First-principles data

At the DD-r²SCAN level, the Sc–W complex (ScHf–WHf) in hafnium zirconium oxide (HfZrO4) (Pc, No. 7) (ordered alloy, lowest-energy configuration for each charge state) (remark: not checked against measurements) shows a lowest principal elastic dipole moment at charge +1 and E_F = E_v (positive sign: defect expands the lattice) of -10.3 eV, an intermediate principal component of the defect elastic dipole in charge state +1, Fermi energy at the valence-band maximum, positive for a defect that expands the host of -6.7 eV and a largest principal elastic dipole component, q = +1, Fermi level referenced to and set at the VBM (positive sign for lattice dilation) of -1.1 eV. At the r²SCAN level, the Zn–H complex (Zn_Ga–H_i) in cubic GaSb (energetically preferred configuration in each charge state) (remark: not checked against measurements) shows a lowest principal value of the force dipole tensor at defect charge q = 0 (positive when it dilates the crystal) of 3.2 eV, a P_2 (q = 0), elastic dipole tensor eigenvalue with P_1 ≤ P_2 ≤ P_3 (positive for expansion) of 3.2 eV and a largest principal value of the elastic dipole tensor in charge state 0 (positive for lattice expansion) of 4.4 eV. According to HSE06, the O–Sn complex (OC–SnC) in C (Fd-3m, No. 227) (energetically preferred configuration in each charge state) has a lowest principal value of the force dipole tensor at defect charge q = 0 (positive when it dilates the crystal) of 24.9 eV, a P_2 (q = 0), elastic dipole tensor eigenvalue with P_1 ≤ P_2 ≤ P_3 (positive for expansion) of 49.6 eV and a largest principal value of the elastic dipole tensor in charge state 0 (positive for lattice expansion) of 81.2 eV. According to r²SCAN, the B–F complex (BBe–FO) in wurtzite BeO (energetically preferred configuration in each charge state) (remark: not checked against measurements) has a lowest principal elastic dipole moment at charge +1 and E_F = E_v (positive sign: defect expands the lattice) of -1.7 eV, an intermediate principal component of the defect elastic dipole in charge state +1, Fermi energy at the valence-band maximum, positive for a defect that expands the host of 2.2 eV and a largest principal elastic dipole component, q = +1, Fermi level referenced to and set at the VBM (positive sign for lattice dilation) of 12.3 eV. According to HSE06, the Zr–Zr complex (ZrSi–ZrSi) in low quartz (SiO2) (energetically preferred configuration in each charge state) (remark: the pair may not be bound; not checked against measurements) has a lowest principal value of the force dipole tensor at defect charge q = 0 (positive when it dilates the crystal) of 5.0 eV, a P_2 (q = 0), elastic dipole tensor eigenvalue with P_1 ≤ P_2 ≤ P_3 (positive for expansion) of 5.3 eV and a largest principal value of the elastic dipole tensor in charge state 0 (positive for lattice expansion) of 15.0 eV. At the HSE06 level, the Cl–P complex (ClC–PC) in 4H-SiC (P63mc, No. 186) (energetically preferred configuration in each charge state) (remark: the pair may not be bound; not checked against measurements) shows a lowest principal elastic dipole moment at charge +1 and E_F = E_v (positive sign: defect expands the lattice) of 33.5 eV, an intermediate principal component of the defect elastic dipole in charge state +1, Fermi energy at the valence-band maximum, positive for a defect that expands the host of 34.7 eV and a largest principal elastic dipole component, q = +1, Fermi level referenced to and set at the VBM (positive sign for lattice dilation) of 40.2 eV. According to DD-r²SCAN, a Nb atom occupying an In lattice site (NbIn) in zinc-blende InP (energetically preferred configuration in each charge state) has a lowest principal elastic dipole moment at charge +1 and E_F = E_v (positive sign: defect expands the lattice) of -1.3 eV, an intermediate principal component of the defect elastic dipole in charge state +1, Fermi energy at the valence-band maximum, positive for a defect that expands the host of -1.3 eV and a largest principal elastic dipole component, q = +1, Fermi level referenced to and set at the VBM (positive sign for lattice dilation) of -0.4 eV. At the HSE06 level, the Al–Al complex (AlSi–AlSi) in beta-Si3N4 (energetically preferred configuration in each charge state) (remark: the supercell may bias an open shell's anisotropy; not checked against measurements) shows a lowest principal elastic dipole moment at charge -1 and E_F = E_v (positive sign: defect expands the lattice) of 13.7 eV, an intermediate principal component of the defect elastic dipole in charge state -1, Fermi energy at the valence-band maximum, positive for a defect that expands the host of 14.6 eV and a largest principal elastic dipole component, q = -1, Fermi level referenced to and set at the VBM (positive sign for lattice dilation) of 17.4 eV. At the r²SCAN level, Al on Sn's site next to Nb on Sn's site in rutile SnO2 (P42/mnm) (in its lowest form at each charge) (remark: not checked against measurements) shows a lowest principal value of the force dipole tensor at defect charge q = 0 (positive when it dilates the crystal) of -18.2 eV, a P_2 (q = 0), elastic dipole tensor eigenvalue with P_1 ≤ P_2 ≤ P_3 (positive for expansion) of -13.5 eV and a largest principal value of the elastic dipole tensor in charge state 0 (positive for lattice expansion) of -9.3 eV. According to r²SCAN, the La–N complex (LaHf–NO) in HfSiO4 (I41/amd, No. 141) (energetically preferred configuration in each charge state) (remark: the pair may not be bound; not checked against measurements) has a lowest principal elastic dipole moment at charge -2 and E_F = E_v (positive sign: defect expands the lattice) of 30.7 eV, an intermediate principal component of the defect elastic dipole in charge state -2, Fermi energy at the valence-band maximum, positive for a defect that expands the host of 31.0 eV and a largest principal elastic dipole component, q = -2, Fermi level referenced to and set at the VBM (positive sign for lattice dilation) of 36.5 eV. At the HSE06 level, the Be–Zn complex (BeAl–ZnAl) in w-AlN (energetically preferred configuration in each charge state) (remark: the spin is unsure; not checked against measurements) shows a lowest principal value of the force dipole tensor at defect charge q = 0 (positive when it dilates the crystal) of 1.8 eV, a P_2 (q = 0), elastic dipole tensor eigenvalue with P_1 ≤ P_2 ≤ P_3 (positive for expansion) of 3.3 eV and a largest principal value of the elastic dipole tensor in charge state 0 (positive for lattice expansion) of 3.6 eV. At the DD-r²SCAN level, the N–Li complex (N_O–Li_i) in wurtzite ZnO (P63mc, No. 186) (energetically preferred configuration in each charge state) (remark: not checked against measurements) shows a lowest principal elastic dipole moment at charge +1 and E_F = E_v (positive sign: defect expands the lattice) of 4.5 eV, an intermediate principal component of the defect elastic dipole in charge state +1, Fermi energy at the valence-band maximum, positive for a defect that expands the host of 8.6 eV and a largest principal elastic dipole component, q = +1, Fermi level referenced to and set at the VBM (positive sign for lattice dilation) of 8.7 eV. According to HSE06, the S–N complex (S_Si–N_i) in c-Si (energetically preferred configuration in each charge state) has a lowest principal value of the force dipole tensor at defect charge q = 0 (positive when it dilates the crystal) of -0.5 eV, a P_2 (q = 0), elastic dipole tensor eigenvalue with P_1 ≤ P_2 ≤ P_3 (positive for expansion) of 2.3 eV and a largest principal value of the elastic dipole tensor in charge state 0 (positive for lattice expansion) of 15.6 eV. According to DD-r²SCAN, the B–vacancy complex (BSi–VO) in sinoite (Si2N2O) (energetically preferred configuration in each charge state) (remark: not checked against measurements) has a lowest principal elastic dipole moment at charge -1 and E_F = E_v (positive sign: defect expands the lattice) of -5.9 eV, an intermediate principal component of the defect elastic dipole in charge state -1, Fermi energy at the valence-band maximum, positive for a defect that expands the host of -4.5 eV and a largest principal elastic dipole component, q = -1, Fermi level referenced to and set at the VBM (positive sign for lattice dilation) of 3.4 eV. According to HSE06, the Li–Sn complex (LiGa–SnGa) in wurtzite GaN (energetically preferred configuration in each charge state) (remark: not checked against measurements) has a lowest principal elastic dipole moment at charge -1 and E_F = E_v (positive sign: defect expands the lattice) of 7.5 eV, an intermediate principal component of the defect elastic dipole in charge state -1, Fermi energy at the valence-band maximum, positive for a defect that expands the host of 8.6 eV and a largest principal elastic dipole component, q = -1, Fermi level referenced to and set at the VBM (positive sign for lattice dilation) of 9.1 eV. According to HSE06, the In–S complex (InGe–SGe) in diamond-cubic Ge (Fd-3m, No. 227) (energetically preferred configuration in each charge state) has a lowest principal elastic dipole moment at charge -1 and E_F = E_v (positive sign: defect expands the lattice) of 0.2 eV, an intermediate principal component of the defect elastic dipole in charge state -1, Fermi energy at the valence-band maximum, positive for a defect that expands the host of 2.7 eV and a largest principal elastic dipole component, q = -1, Fermi level referenced to and set at the VBM (positive sign for lattice dilation) of 13.8 eV.